## one added water molecule (whole or as two hydroxyls) in amorphous In-Ga oxide (In:Ga = 3:1), charge 0, as two hydroxyls, with O bonded to In at 2.15 Å, In at 2.24 Å, In at 2.39 Å, and O bonded to In at 2.24 Å, In at 2.27 Å
DFT-r2SCAN results
remark: a learned potential made the glass
highest harmonic vibrational frequency of the defect atoms (host fixed): 3696 cm-1
average partial charge of that oxygen from Bader analysis: -1.29 e

## gas-phase ion-pair formation e⁻ + TiCl(NMe2) → Ti(NMe2)⁺ + Cl⁻ + e⁻
B2GP-PLYP-D3(BJ)//ωB97X-D3(BJ) results
remark: not checked against measurements; an electronic state is unsure
0 K thermochemical limit for the reaction: 7.55 eV

## bromine-terminated silicon (111) with one Si-Br bond per top-layer atom, etch step (*Si)3SiBr + H2O(g) → (*Si)2SiBr(OH) + *SiH (H2O breaking the Si-Si back bond), 1.15 nm² supercell
transition-state theory on r2SCAN+rVV10 results
remark: this method missed its lab check on barriers; a higher saddle may lie on the way
log10 of the forward rate per vacant site (s⁻¹) from the gas at a reactant partial pressure of 1 Torr and 25 °C: -41.1
log10 of the forward rate per vacant site (s⁻¹) from the gas at a reactant partial pressure of 1 Torr and 250 °C: -22.7
log10 of the forward rate per vacant site (s⁻¹) from the gas at a reactant partial pressure of 1 Torr and 600 °C: -12.8

## α-cristobalite SiO₂(101) surface with 4.9 single silanol groups per nm², band of the Hf-O stretch of OH bonded to Hf (mixed with the Zr-O stretch of O bonded to Hf and Zr; one mode per cell) at the reacting site after the step Hf-O-H* + ZrCl4 → Hf-O-ZrCl3* + HCl (earlier: HfCl4 binds at O-H and loses Cl as HCl, then H2O replaces the grafted group's Cl with OH, releasing HCl (three times)), 1.6 nm² supercell
rev-vdW-DF2 results
remark: the product may have lower forms
mean bond length ⟨r⟩ of the stretching bonds: 1.970 Å